Simulation summary

orthorhombic Pd8InSn2 intermetallic (No. 71), (001) facet, 6.1 Å film by PBEsol → electron work function 4.96 eV
HfPd2P2 (P-3m1), (11-20) surface, 5.8 Å film by PBEsol → electron work function 4.71 eV